Computed values

When ZnCr(BO3)2 [R-3] is calculated with r²SCAN+U, the absolute value of eQV_zz/h at the chromium nucleus is 29.6 MHz, the highest NQR transition frequency for Cr is 14.8 MHz, the principal EFG component Vzz at the B site is 2.82 ×10²¹ V/m², the η of the EFG at B is 0.00, the absolute value of eQV_zz/h at the boron nucleus is 2.77 MHz and the highest NQR transition frequency for B is 1.39 MHz.
We ran r²SCAN+rVV10 on K2PtICl3 [Amm2] and found that its nearest-neighbour Pt–Cl distance is 2.31 Å, its nearest-neighbour Pt–I distance is 2.58 Å and its nearest-neighbour K–Cl distance is 3.15 Å.
When LiTlAl2Br8 [P-3] is calculated with HSE06, the theoretical band gap is 5.52 eV.
We ran r2SCAN on intermetallic La3IrPt2Ga3 [P-62m] and found that its resistivity–mean free path product along the worst axis is 23.3 ×10⁻¹⁶ Ω m².